Task: estimate the r2SCAN with HSE06 band edges result for Se substituting for N (Se_N) in α-silicon nitride (substitutional on Wyckoff letter c (multiplicity 6), silicon coordination number 3, mean neighbour distance 1.73 Å) (remark: this method missed its lab check on levels).
Answer: no-phonon line energy for hole trapping by the defect in charge state -1 4.06 eV, reorganisation energy λ for hole capture by a centre of charge -1 1.48 eV, average phonon energy for hole capture in charge state -1 83 meV, lower bound on the Huang–Rhys factor S for hole capture in charge state -1 17.8, classical barrier height E_b for nonradiative h⁺ capture at q = -1 1.12 eV and full width at half maximum of the emission band at 300 K for hole capture at charge -1 0.86 eV

Q: What does HSE06 on r2SCAN geometries give for Si-site Sn impurity at the Frank partial bounding an extrinsic stacking fault in Si (silicon) (Fd3̄m, No. 227) (Burgers vector 1/3⟨111⟩, line along ⟨110⟩, fault plane (111), core structure: 5/7 ring, with every atom fourfold, one defect per 15.4 Å of line) (remark: not checked against measurements)?
A: The most stable charge state at the dislocation core with the Fermi level at mid-gap is 0.00 e and the equilibrium charge state q in the bulk for E_F = E_VBM + E_g/2 is 0.00 e.

Task: estimate the RPBE//r2SCAN+rVV10 result for the reaction La* + 3 F* + CO(g) → La vacancy + LaF3(CO)(g) at a top La atom (originally bonded to 9 F) on LaF3(0001) (1.33 nm² cell) (remark: not checked against measurements).
Answer: ΔE_overall per atom removed 2.80 eV

Task: estimate the RPBE result for Si replacing Sc at the coincidence heterointerface of Al₃Sc(111) and the N-terminated (111) face of TiN (one solute per 0.87 nm² of interface, lattice-matched at 1:4 surface cells with a 0° twist, mismatch strain of -3.4% and -3.4% taken up by TiN) (remark: the same calculation in r2SCAN missed its lab check; an idealized interface, with no sites tried inside the TiN; the conductor would break within itself first).
Answer: Rice-Wang strengthening energy per solute atom (positive = strengthening, negative = embrittling), solute remaining on the Al₃Sc surface -0.06 eV

Q: What does PBE0-D3(BJ) give for the gas-phase reaction Cd(OMe)2 → Cd(OMe) + OMe (remark: not checked against measurements)?
A: The bond dissociation energy at 298 K (as an enthalpy) is 249.5 kJ mol⁻¹ and the entropy of reaction at 298 K and 1 bar is 161 J/(mol K).

Task: estimate the DFT-HSE06 result for interstitial Ti (Tiᵢ) in m-hafnium oxide (charge +1, spin 1/2, about Ci symmetry, nucleus: Hf with 7 O at 2.05 to 2.24 Å, 2.96 Å from the atom with the most spin, mean of 2 alike).
Answer: ∫(ρ↑ − ρ↓) dV over the atom's Voronoi cell 0.041 electrons and atomic d spin population ρ_d (PAW sphere) 0.034 electrons

Task: estimate the HSE06-D3//r2SCAN+rVV10 result for HF adsorbed on bare Ge(100), with buckled dimers (p(2×2)) (coverage 0.78 per nm², intact) (remark: the same calculation in r2SCAN+rVV10 missed its lab check).
Answer: adsorption energy (negative if bound) -0.28 eV

Q: What does HISS give for near-interfacial V_In defect containing 2 added H atoms, a-Al₂O₃ on a-In₃GaZn₂O₈ (d_int = 2.3 Å (in a-In₃GaZn₂O₈, from interface #1)) (remark: one site in one model; shallow levels aren't counted)?
A: The stable charge state at the VBM of amorphous In₃GaZn₂O₈ is 2 e and the stable charge state at the CBM of amorphous In₃GaZn₂O₈ is -1 e.

Task: estimate the ωB97M-V//ωB97X-D3(BJ) result for the gas-phase dissociation ScOCl⁻ → ScCl + O⁻ (remark: not checked against measurements; a ground state's spin is unsure; spin-contaminated).
Answer: dissociation energy D_0 6.68 eV

Q: What does r2SCAN+rVV10//rev-vdW-DF2 give for MoO₂Cl(ads) → MoO₂(ads) + Cl(ads) on Si-terminated Mo₃Si(110) (remark: this method puts whole depositions too far uphill)?
A: The reaction energy relative to isolated adsorbed species, without coadsorbate interactions is 0.00 eV.

Q: What does CCSD(T)//ωB97X-D3(BJ) give for e + IrO₂Br → O + IrOBr+ + 2e (dissociative ionization, gas phase) (remark: not checked against measurements; some of this molecule's thresholds have a large triples correction; spin-contaminated)?
A: The thermodynamic threshold (T = 0 K) is 14.87 eV.

Task: estimate the HSE06 on r2SCAN geometries result for an O atom (bonded to 3 Ga at 1.91 to 2.00 Å) in amorphous Ga-Zn mixed oxide with a molar Ga-to-Zn ratio of 5:1 (defect-free, melt-quenched sample 1) (remark: such values missed their lab check; a learned potential made the glass).
Answer: ¹⁷O quadrupolar coupling constant C_Q 3.33 MHz

Q: What does RPBE give for the Pt–vacancy pair (V_Rh–Pt_Rh) in fcc rhodium (at the global minimum of its migration energy profile) (remark: a rival form or path lies close; the same calculation in PBEsol missed its lab check)?
A: The relaxation volume ΔV_rel is -3.4 Å³.

Task: estimate the DFT-r2SCAN result for an O atom (bonded to 1 In, 1 Ga and 1 Zn; to 2 In, 1 Ga and 1 Zn without the defect; 2.68 Å from the defect) at an O vacancy (charge +2; the missing O was bonded to 2 In and 1 Ga; nearest metals In at 2.2 Å, Ga at 2.5 Å, Zn at 3.2 Å, Zn at 3.3 Å and In at 3.3 Å) in amorphous mixed oxide of indium, gallium and zinc in the atomic proportions 5:1:6 (remark: not checked against measurements; a learned potential made the glass; includes a lasting rearrangement of the glass; without the cell's charged background, about 0.2 eV higher per unit of positive charge; with the core hole its sign may differ).
Answer: initial-state contribution to the O 1s binding energy shift from the average over O atoms in the defect-free film 0.59 eV and initial-state contribution to the O 1s binding energy shift, referenced to the same atom with no defect present -0.42 eV

Task: estimate the r2SCAN+rVV10 result for single Zr adatom on free-standing pristine graphene (transition-state structure for through-plane migration across the sheet).
Answer: out-of-plane distance from the centre plane of the sheet 0.42 angstrom, atoms-in-molecules (AIM) charge on Zr 2.05 e, r_min(Zr–C) 2.03 angstrom and sheet deformation energy 13.94 eV

Task: estimate the ωB97M-V/SMD//B3LYP-D4 result for the Ge–Cl cleavage reaction of Ge(OH)₃-Cl with OH⁻ in water (3 additional explicit water molecules, 1 M etchant, associative mechanism) (remark: this method missed its lab check).
Answer: G(reactant complex) − G(separated reactants) at 25 °C -23.2 kJ mol⁻¹, relative free energy ΔG of the adduct IM1 at 25 °C (separated reactants taken as zero) 3.6 kJ mol⁻¹, G(INT2, adduct) − G(separated reactants) at 25 °C 11.4 kJ mol⁻¹ and Gibbs energy ΔG of the post-reactive complex relative to the reactants at infinite separation (25 °C) -80.4 kJ mol⁻¹